Calculated properties

According to HSE06@PBE, the (001) surface of SnF2 (P41212) (10.6 Å film) has a valence band maximum below the vacuum level of 6.46 eV.
At the r²SCAN+rVV10 level, a sheet of GeBi2Te4 (R3m) (2 layers) (remark: doubtful) shows a valence band maximum below the vacuum level of 4.26 eV.